Calculated properties

At the rev-vdW-DF2//r2SCAN+rVV10 level, the reaction N-AlEt2* + H → N-AlEt(CH2CH2)* + H2 (hydrogen abstraction by a radical; following N-H* + AlEt3 → N-AlEt2* + C2H6; the grafted Al is bonded to one N and one NH2 of the surface) on AlN(10-10) with every surface Al capped by one NH2 and every surface N by one H (0.93 nm² cell) (remark: not checked against measurements) shows an energy barrier relative to the adsorbed reactants of -0.03 eV, an energy of the transition state with respect to the infinitely separated reactants of -0.10 eV, an activation barrier for the reverse reaction, starting from the adsorbed products of 0.55 eV and an overall barrier for reaction and desorption, taken as the largest uphill energy difference from any earlier to any later state of 0.08 eV.
At the RPBE//r2SCAN+rVV10 level, the reaction SiH2Cl2(g) → SiH2Cl* + Cl* (dissociative adsorption; the two halves go to the two atoms of one dimer) at whichever two nearby dimer atoms give the lowest path (bare Si and bare Si) on unpassivated, adsorbate-free Si(001) surface, 2×1 (2.36 nm² cell) (remark: r2SCAN+rVV10 missed its lab check on barriers) shows an activation barrier relative to the adsorbed state of 0.10 eV, a TS energy vs. separated reactants of 0.19 eV, a reverse reaction barrier of 1.73 eV and an overall energy barrier (largest rise from any state to a later one) of 0.19 eV.
According to r2SCAN+rVV10, the reaction imidazole → N2C3H3* + H* (by N-H scission, with the H going to the surface's N) on pristine TiN(100) (1.16 nm² cell) (remark: this method missed its lab check on barriers; its electronic state is in doubt) has an activation energy from the adsorbed state of 0.87 eV.
According to r2SCAN+rVV10, the reaction O-H* + MoF6 → O-MoF5* + HF (with that O pulled off the surface in the product's settled form) on amorphous TiO2 with 4.1×10¹⁴ OH/cm² (1.46 nm² cell) (remark: this method missed its lab check on barriers; a higher saddle may lie on the way; an unconfirmed saddle; one patch of a glass that a learned potential made) has an activation energy from the adsorbed state of 0.67 eV and an apparent activation energy relative to the separated reactants of -0.39 eV.
According to r2SCAN+rVV10, the reaction SiMe2(tBu)(NMe2) → SiMe2(tBu)* + NMe2* (SiMe2(tBu)(NMe2) = (tert-butyl)(dimethylamino)dimethylsilane) on bare Ru(0001) (1.01 nm² cell) (remark: this method missed its lab check on barriers; a lower path may exist; crowded by its periodic images) has an activation energy from the adsorbed state of 1.24 eV and an apparent activation energy relative to the separated reactants of -0.12 eV.
At the ωB97M-V//r2SCAN+rVV10 level, the reaction O-H* + O-Sn(NMe2)3* → (O)2Sn(NMe2)2* + HNMe2 (later ligand exchange; following O-H* + Sn(NMe2)4 → O-Sn(NMe2)3* + HNMe2; the grafted Sn is bonded to one O of the surface) on a-SiO2 surface, OH coverage 4.1 nm⁻² (1.45 nm² cell) (remark: r2SCAN+rVV10 missed its lab check on barriers; one patch of a glass that a learned potential made) shows a forward reaction barrier, E_a,fwd of 0.50 eV, an E_a,rev (from adsorbed products) of 0.97 eV and an energetic span of the reaction path, desorption included (largest rise from any state to a later one) of 0.91 eV.
At the rev-vdW-DF2//r2SCAN+rVV10 level, the reaction IMe → C5H7N2* + H* (by C-H scission; IMe = 1,3-dimethylimidazol-2-ylidene) on bare Cu(111) (0.88 nm² cell) (remark: r2SCAN+rVV10 missed its lab check on barriers) shows an activation energy from the adsorbed state of 1.17 eV and an apparent activation energy relative to the separated reactants of -0.31 eV.
According to rev-vdW-DF2//r2SCAN+rVV10, the reaction SiCl2(g) + CH3* → CH2(SiHCl2)* (insertion in a surface bond) at a surface C atom at a step's edge on stepped (0001) surface of 4H-SiC (bilayer step height), all other surface sites capped by H (a neighbouring C bears H, 2.62 nm² cell) (remark: not checked against measurements) has an activation barrier relative to the adsorbed state of 2.02 eV, a TS energy vs. separated reactants of 1.56 eV, a reverse reaction barrier of 2.85 eV and an overall energy barrier (largest rise from any state to a later one) of 2.02 eV.
At the RPBE//r2SCAN+rVV10 level, the reaction SnH3* + H* → SnH2* + H2(g) (elimination from an adsorbed fragment; the group's H leaves with the other site's H) at the two atoms of one dimer (Ge-SnH3 and Ge-H) on otherwise H-covered Si(001)-2×1 (2.36 nm² cell) (remark: not checked against measurements) shows a barrier height ΔE‡ of 1.44 eV.
At the RPBE//r2SCAN+rVV10 level, the etch step SF6(g) → 2 F (each on 1 Al) + SF4 (on 1 Ni), where the SF4 is held only through its F, with no bond from its S to the surface (SF6 breaking its S-F bond) on pristine NiAl(110) surface (0.92 nm² cell) (remark: not checked against measurements; a structure isn't fully relaxed) shows an activation barrier relative to the adsorbed state of 0.32 eV, an E_TS relative to the separated reactants of 0.41 eV, an E_a,rev of 3.32 eV and an overall barrier (largest rise from any state to a later one) of 0.41 eV.
According to ωB97M-V//r2SCAN+rVV10, the reaction H* + H* → H2(g) (recombinative desorption) at neighbouring atoms of two dimers in one row (Si-H and Si-H) on hydrogen-terminated Si(001)-2×1 surface with one arsenic atom on the nearest equivalent top-layer site that is not bonded to the reacting site (no H on As, 2.36 nm² cell) (remark: r2SCAN+rVV10 missed its lab check on barriers) has a forward reaction barrier, E_a,fwd of 2.85 eV, an E_a,rev (from adsorbed products) of 0.20 eV and an energetic span of the reaction path, desorption included (largest rise from any state to a later one) of 2.85 eV.
At the r2SCAN+rVV10 level, the reaction O-H* + (O)2Hf(NMe2)2* → (O)3Hf(NMe2)* + HNMe2 (later ligand exchange; following O-H* + Hf(NMe2)4 → O-Hf(NMe2)3* + HNMe2 and then O-H* + O-Hf(NMe2)3* → (O)2Hf(NMe2)2* + HNMe2; the grafted Hf is bonded to four O of the surface) on hydroxylated monoclinic HfO2(-111), with 2.3 terminal OH and 2.3 bridging OH per nm² (1.31 nm² cell) (remark: this method missed its lab check on barriers; may be largely strain) shows an activation barrier from the start of the path of 0.74 eV, an E_a,rev (from adsorbed products) of 0.56 eV and an energetic span of the reaction path, desorption included (largest rise from any state to a later one) of 1.98 eV.
At the rev-vdW-DF2//r2SCAN+rVV10 level, the reaction Mg(C5H5)2(g) + H* → MgC5H5* + C5H6(g) (exchange with a surface group; the molecule's C atom bonds to the surface group's H atom, and the rest of the molecule stays on the surface) at a surface N adatom on GaN (0001) growth surface, 2×2, with N adatoms and H surface coverage (1.05 nm² cell) (remark: not checked against measurements; the saddle covers only part of the step) shows an activation barrier relative to the adsorbed state of 1.44 eV, a TS energy vs. separated reactants of 0.63 eV, a reverse barrier (from the adsorbed state) of 0.65 eV and an energetic span of the reaction path, desorption included (largest rise from any state to a later one) of 1.44 eV.
At the RPBE//r2SCAN+rVV10 level, the reaction H* + H* → H2(g) (recombinative desorption) at the two atoms of one dimer (Ge-H and Ge-H) on otherwise Cl-covered Ge(001)-2×1 (2.56 nm² cell) (remark: r2SCAN+rVV10 missed its lab check on barriers) shows a forward reaction barrier, E_a,fwd of 1.93 eV and an E_a,rev (from adsorbed products) of 1.08 eV.
According to HSE06-D3(BJ)//r2SCAN+rVV10, the reaction MoO2Cl* + H2 → (MoO2Cl·H2)* (with its H-H bond parted) on amorphous WO3 with 4.1 OH per nm² (a model of tungsten's native oxide), carrying the product of O-H* + MoO2Cl2 → O-MoO2Cl* + HCl (1.46 nm² cell) (remark: not checked against measurements; a spin crossing wasn't calculated; one patch of a glass that a learned potential made; the path was followed in a higher electronic state; the precursor's own reaction is doubtful) has an activation energy from the adsorbed state of 1.74 eV and an apparent activation energy relative to the separated reactants of 1.69 eV.
At the RPBE//r2SCAN+rVV10 level, the ligand transfer F* + BBr3 → Br* + BFBr2, which hands Br to a top Hf atom (originally bonded to 6 F) on (100) HfF4 (1.52 nm² cell) (remark: r2SCAN+rVV10 missed its lab check on barriers; a lower path may exist) shows an activation barrier relative to the adsorbed state of -0.09 eV, an E_TS relative to the separated reactants of 0.72 eV, a reverse activation barrier relative to the adsorbed products of 0.04 eV and an effective barrier including desorption, defined as the largest rise from any state to a later state of 0.81 eV.
At the r2SCAN+rVV10 level, the reaction Al-O + H2O → Al-OH + H-O of one molecule with one Al-O bond in amorphous Al2O3 (at the bond with the lowest transition state found) (remark: barely checked against measurements; a learned potential made the glass; probably about 0.2 eV too low, to judge by coupled cluster on molecules; the search is unsure in glasses with a metal) shows a barrier height from the molecule's lowest-energy configuration adjacent to the bond of 0.11 eV.
According to rev-vdW-DF2//r2SCAN+rVV10, the reaction MoCp2H2 → MoH(C5H5)2* + H* (MoCp2H2 = bis(cyclopentadienyl)dihydridomolybdenum) on clean (110) facet of W (1.13 nm² cell) (remark: r2SCAN+rVV10 missed its lab check on barriers; the adsorbed molecule has a nearly broken bond) has an activation energy from the adsorbed state of 0.38 eV.
According to PBE0-D3(BJ) on r2SCAN+rVV10 geometries, the reaction Zr-O + NH3 → Zr-NH2 + H-O of one molecule with one Zr-O bond in ZrO2 with an amorphous structure (at one 2.02 Å bond picked as typical, with the attacked Zr bonded to 7 O, and the leaving O to 3 Zr at angles of 107° and 145° to the bond) (remark: barely checked against measurements; a learned potential made the glass; other bonds change too; probably about 0.2 eV too low, to judge by coupled cluster on molecules; the search is unsure in glasses with a metal; includes the molecule's move from another atom, where it may react more easily; the attacked bond doesn't fully break) has a barrier height from the molecule's lowest-energy configuration adjacent to the bond of 1.05 eV.
According to RPBE//r2SCAN+rVV10, the reaction Ta(NMe2)5 → Ta(NMe2)4* + NMe2* (dissociative adsorption) on bare amorphous InGaZnO4 (1.16 nm² cell) (remark: r2SCAN+rVV10 missed its lab check on barriers; one patch of a glass that a learned potential made; other bonds change too) has an activation barrier relative to the adsorbed state of 0.74 eV, a TS energy vs. separated reactants of 0.86 eV, a reverse reaction barrier of 1.59 eV and an overall energy barrier (largest rise from any state to a later one) of 0.86 eV.
According to RPBE//r2SCAN+rVV10, the reaction N-H* + HfCl4 → N-HfCl3* + HCl on θ-TaN(0001), with a full layer of NH in the places of the next N (0.89 nm² cell) (remark: r2SCAN+rVV10 missed its lab check on barriers; its electronic state is in doubt) has an activation energy from the adsorbed state of 0.48 eV and an apparent activation energy relative to the separated reactants of 1.04 eV.
According to rev-vdW-DF2 on r2SCAN+rVV10 geometries, the reaction Si-N + HBr → Si-Br + H-N of one molecule with one Si-N bond in amorphous SiCN:H dielectric whose H atomic fraction is 39% (represented by Si36N22C28H54) (at one 1.77 Å bond picked as typical, with the attacked Si bonded to 1 N and 3 C, and the leaving N to 3 Si at angles of 113° and 119° to the bond) (remark: barely checked against measurements; the glass is a bond-switching model; probably about 0.2 eV too low, to judge by coupled cluster on molecules; the highest of 2 saddles; the molecule is no longer intact at the start) has a barrier height from the molecule's lowest-energy configuration adjacent to the bond of 1.37 eV.
At the rev-vdW-DF2//r2SCAN+rVV10 level, the etch step *AuF2 + *F → AuF3(g) (the Au is an adatom, and takes F from the terrace) on Au(111) bearing 3.4 terrace F per nm² (1.16 nm² cell) (remark: not checked against measurements; a higher saddle may lie on the way) shows a ΔE‡ of 0.77 eV, a reverse activation barrier relative to the adsorbed products of 0.21 eV and an effective barrier including desorption, defined as the largest rise from any state to a later state of 2.90 eV.
At the HSE06-D3(BJ)//r2SCAN+rVV10 level, the reaction H2S(g) → SH* + H* (dissociative adsorption) at the two atoms of one dimer (bare As and bare As) on clean GaAs(001)-β2(2×4) (the dimer is a top one, 2.55 nm² cell) (remark: r2SCAN+rVV10 missed its lab check on barriers; the saddle may be that of another motion) shows a reaction barrier starting from an intermediate, E_act of 1.72 eV, a TS energy vs. separated reactants of 0.52 eV and an E_b,rev from an intermediate state of 1.12 eV.